Simulation summary

crystal	space group	method	average QTAIM atomic volume of N [Å³]	average QTAIM atomic volume of H [Å³]	average QTAIM atomic volume of Cd [Å³]	average QTAIM atomic volume of C [Å³]	average QTAIM atomic volume of P [Å³]	average QTAIM atomic volume of O [Å³]
C$_{22}$H$_{28}$Cd$_{3}$N$_{2}$O$_{14}$P$_{2}$	P$\bar{1}$, triclinic	r2SCAN+rVV10	8.4	5.5	15.2	8.2	3.4	15.9